{"formula": "bare VN(100)", "case": "recoil ejection of V from the surface, kick along the outward normal to the V atom, which has 5 V-N bonds to the surface and lies 0.33 Å below the highest atom, 0.67 nm² cell at 0 K, one trajectory after a recoil of 8.125 eV", "xc": "r2SCAN molecular dynamics", "atomic-sphere magnetic moment of the V at t = 110.62 fs [Bohr magnetons]": 3.39, "atomic-sphere magnetic moment of the V at t = 141.49 fs [Bohr magnetons]": 3.44}